First-principles data

rocksalt magnesium monoxide, Ti_Mg, charge +1, spin 1/2, about D4h symmetry, nucleus: Mg with 6 O at 2.08 to 2.13 Å, 3.0 Å from the atom with the most spin, mean of 4 alike by PBEsol on HSE06 geometries (remark: the isotropic part lacks core polarization) → isotropic ²⁵Mg hyperfine coupling a -1.10 MHz, axial ²⁵Mg hyperfine coupling b (A∥ = a + 2b) -0.18 MHz